Computed values

With PBEsol+DMFT, we obtain for D019 Fe3Sn (space group P63/mmc) (+1% uniaxial strain along [1-100]) a calculated bandgap of 0.00 eV. With GAM, we obtain for In2Al2PAs3 (space group R3m) (cell parameters taken from In2Al2PSb3) a calculated bandgap of 0.00 eV. With HISS, we obtain for Cd3Hg3Se5Te (space group P3m1) (-1.5% biaxial strain in the (10-10) plane, other dimensions held) a calculated bandgap of 0.32 eV. When unstrained ZnGeN2 (Pna21) is measured, the band gap is 3.3 eV (approximate value). With DFT-HSE06, we obtain for orthorhombic ZnGeN2 ([100] axis strained uniaxially by +1%) a calculated bandgap of 3.26 eV. With r2SCANh, we obtain for W3MoSe2Te6 (space group P3m1) (+2.4% uniaxial strain along [1-100], other dimensions held) a calculated bandgap of 0.50 eV. Calculations on WMoRhPt (space group Pmmm) with PBEsol+DMFT yield a calculated bandgap of 0.00 eV. With r2SCAN-L, we obtain for ZrTiAg (space group P4/mmm) a calculated bandgap of 0.00 eV. With PBEsol+DMFT, we obtain for Heusler MnCo2Sn (sheared by +3.38% between the [110] and [001] axes) a calculated bandgap of 0.00 eV. Calculations on As4Se3O4 (space group Amm2) with DFT-r2SCAN yield a calculated bandgap of 0.00 eV. Calculations on Sb3AsN4O4 (space group P1) with DFT-HSE06 yield a calculated bandgap of 2.90 eV. Measurements on Mg0.5Zn0.5O (alloy) find a band gap of 4.5 eV (film). Calculations on MgZnO2 (space group R3m) (-1.5% uniaxial strain along [11-20]) with DFT-HSE06 yield a calculated bandgap of 3.36 eV. Calculations on Ba2YAu5S6 (space group C2/m) (cell parameters taken from Ba2YAg5S6) with DD-r2SCANH yield a calculated bandgap of 1.52 eV. With WC, we obtain for TaNb3C2Sb2 (space group P3m1) a calculated bandgap of 0.00 eV. With DFT-r2SCAN, we obtain for ZrMo3C2N2 (space group Pmmm) a calculated bandgap of 0.00 eV. Calculations on CoNiCuAl2 (space group P3m1) (sheared by +4.5% between the [0001] and [1-100] axes) with DFT-HSE06 yield a calculated bandgap of 0.00 eV. With DFT-HSE06, we obtain for Rb2SrSnPbSe4 (space group Cm) a calculated bandgap of 1.39 eV.